First-principles data

formula; space group; system; method; κph ∥ a [W/mK]; lattice thermal conductivity along the b axis [W/mK]; κph ∥ c [W/mK]
Zn₂Sn₃O₈ (zinc tin oxide); P6₃mc; at 300 K; r²SCAN; 9.2; 9.2; 5.2